crystal	symmetry	system	method	remark	result
Mn2FePtNi4	Pmm2	-	PBE	-	N(E) within ~0.2 eV of EF 1.114 states/eV per atom; spin polarization P close to the Fermi level 20.49 %; largest local spin magnetic moment μ_spin 3.185 Bohr magnetons
Sr₂In₂AlPb	P3m1	-	PW91	-	N(E) within ~0.2 eV of EF 0.551 states/eV per atom
ScTi₃C₄	Cmmm	-	LDA	-	N(E) within ~0.2 eV of EF 0.272 states/eV per atom
marcasite-type NiAs₂	-	-	LAK	-	N(E) within ~0.2 eV of EF 0.365 states/eV per atom
TaRuAlCo	Pmmm	on the lattice of TaRuIrCo	PBEsol	-	N(E) within ~0.2 eV of EF 0.891 states/eV per atom; avg. Fermi velocity vF 3.103 10⁵ m/s; largest local spin magnetic moment μ_spin 0.002 Bohr magnetons
ReSSe	P6̄m2	on the lattice of WSSe	r2SCAN+rVV10	-	N(E) within ~0.2 eV of EF 0.680 states/eV per atom; spin polarization P close to the Fermi level 31.16 %; largest local spin magnetic moment μ_spin 0.740 Bohr magnetons
Mn₂GaSi	Pmn2₁	no spin	PBEsol	-	N(E) within ~0.2 eV of EF 1.441 states/eV per atom
PbHgSTe	P4/mmm	-	PBE	-	N(E) within ~0.2 eV of EF 0.350 states/eV per atom
Ta₂W	Fmmm	-	LDA	-	N(E) within ~0.2 eV of EF 0.913 states/eV per atom; avg. Fermi velocity vF 5.704 10⁵ m/s
ordered VS₀.₅Se₁.₅	P3m1	-	vdW-DF-C09	-	N(E) within ~0.2 eV of EF 0.567 states/eV per atom; spin polarization P close to the Fermi level -35.70 %; largest local spin magnetic moment μ_spin 0.795 Bohr magnetons
PbSrFeBiO₆	F4̄3m	-	PBEsol	not the ground state; doubtful	N(E) within ~0.2 eV of EF 0.205 states/eV per atom; spin polarization P close to the Fermi level -81.94 %
Cu3Au	Pm-3m	on the lattice of Ag3Au	PBEsol	-	N(E) within ~0.2 eV of EF 0.341 states/eV per atom
ZrVAl₆	P4/mmm	+2.25% shear strain between [110] and [001]	PBEsol	-	N(E) within ~0.2 eV of EF 0.633 states/eV per atom; spin polarization P close to the Fermi level 31.35 %; largest local spin magnetic moment μ_spin 1.298 Bohr magnetons; strain energy 2.181 meV per atom; τ_shear 1.959 GPa
NbSe₂	-	free-standing 2D crystal, +2.4% biaxial strain in its plane	PBE	-	N(E) within ~0.2 eV of EF 0.966 states/eV per atom; strain energy 13.27 meV per atom; mean in-plane 2D stress (positive = tensile) 2.569 N/m
B2 RuTi	-	-	PBEsol	-	N(E) within ~0.2 eV of EF 0.267 states/eV per atom; avg. Fermi velocity vF 6.361 10⁵ m/s
KLaSi₄	Pmmm	+1% biaxial strain in the (100) plane	RPBE+D3	-	N(E) within ~0.2 eV of EF 0.442 states/eV per atom